Computed values

Calculations on SrZnFe(PO4)2 in P-1 with r2SCAN+U shifted to the HSE06 gap yield a static index of refraction (electronic only) of 1.72, a clamped-ion dielectric permittivity ε(∞) of 2.97, a refractive index n (λ = 589 nm) of 1.74, a Δn(λ → ∞) of 0.030, a birefringence at 589 nm of 0.031 and a constringence of 56.
With r2SCAN+rVV10 shifted to the HSE06 gap, we obtain for CsPd2Cl5 in Pnma a static index of refraction (electronic only) of 2.02, a clamped-ion dielectric permittivity ε(∞) of 4.06, a refractive index n (λ = 589 nm) of 2.12, a Δn(λ → ∞) of 0.117, a birefringence at 589 nm of 0.137 and a constringence of 11.
With r2SCAN shifted to the HSE06 gap, we obtain for NaGe3P3 in Pmc2_1 a static index of refraction (electronic only) of 3.00, a clamped-ion dielectric permittivity ε(∞) of 9.03, a refractive index n (λ = 589 nm) of 3.44, a Δn(λ → ∞) of 0.177, a birefringence at 589 nm of 0.157 and a photon energy at which the direct absorption coefficient reaches 1 μm⁻¹ of 2.21 eV.
Calculations on ordered Ba0.5Sr0.5RuO4 in R-3 with r2SCAN shifted to the HSE06 gap yield a static index of refraction (electronic only) of 2.06, a clamped-ion dielectric permittivity ε(∞) of 4.23, a refractive index n (λ = 589 nm) of 2.16, a Δn(λ → ∞) of 0.032, a birefringence at 589 nm of 0.022 and a photon energy at which the direct absorption coefficient reaches 1 μm⁻¹ of 2.63 eV.
Calculations on Bi2Te2S in P2_1/m with r2SCAN shifted to the HSE06 gap with spin–orbit coupling yield a static index of refraction (electronic only) of 5.63, a clamped-ion dielectric permittivity ε(∞) of 31.7, a refractive index n (λ = 589 nm) of 3.89, a Δn(λ → ∞) of 2.425, a birefringence at 589 nm of 1.769 and a photon energy at which the direct absorption coefficient reaches 1 μm⁻¹ of 0.54 eV.
Calculations on CuFe2(P2O7)2 in P21/c with r2SCAN+U shifted to the HSE06 gap yield a static index of refraction (electronic only) of 1.70, a clamped-ion dielectric permittivity ε(∞) of 2.89, a refractive index n (λ = 589 nm) of 1.73, a Δn(λ → ∞) of 0.026, a birefringence at 589 nm of 0.032 and a constringence of 26.
With r2SCAN+rVV10 shifted to the HSE06 gap, we obtain for K2LiGdCl6 in Fm-3m a static index of refraction (electronic only) of 1.64, a clamped-ion dielectric permittivity ε(∞) of 2.69, a refractive index n (λ = 589 nm) of 1.66, a constringence of 51, a photon energy at which the direct absorption coefficient reaches 1 μm⁻¹ of 6.25 eV and a theoretical onset energy in excess of the band gap Eg of 0.08 eV.
Calculations on NaBiMgCl6 in P-31c with r2SCAN+rVV10 shifted to the HSE06 gap yield a static index of refraction (electronic only) of 1.88, a clamped-ion dielectric permittivity ε(∞) of 3.55, a refractive index n (λ = 589 nm) of 1.94, a Δn(λ → ∞) of 0.056, a birefringence at 589 nm of 0.062 and a constringence of 24.
With r2SCAN+rVV10 shifted to the HSE06 gap, we obtain for Cs3Pr2HoSe6 in C2/m a static index of refraction (electronic only) of 2.28, a clamped-ion dielectric permittivity ε(∞) of 5.22, a refractive index n (λ = 589 nm) of 2.44, a Δn(λ → ∞) of 0.088, a birefringence at 589 nm of 0.127 and a constringence of 9.7.
Calculations on Am(NO3)(SO4)·3H2O in P2_1/m with r2SCAN+rVV10 shifted to the HSE06 gap yield a static index of refraction (electronic only) of 1.61, a clamped-ion dielectric permittivity ε(∞) of 2.60, a refractive index n (λ = 589 nm) of 1.63, a Δn(λ → ∞) of 0.121, a birefringence at 589 nm of 0.131 and a constringence of 58.
Calculations on Sr3CoTaO7 in Aea2 with r2SCAN+U shifted to the HSE06 gap yield a static index of refraction (electronic only) of 2.05, a clamped-ion dielectric permittivity ε(∞) of 4.22, a refractive index n (λ = 589 nm) of 2.13, a Δn(λ → ∞) of 0.057, a birefringence at 589 nm of 0.092 and a photon energy at which the direct absorption coefficient reaches 1 μm⁻¹ of 3.00 eV.
With r2SCAN+U+rVV10 shifted to the HSE06 gap, we obtain for MnGeBr4 in C2/m a static index of refraction (electronic only) of 2.20, a clamped-ion dielectric permittivity ε(∞) of 4.85, a refractive index n (λ = 589 nm) of 2.31, a Δn(λ → ∞) of 0.108, a birefringence at 589 nm of 0.131 and a constringence of 15.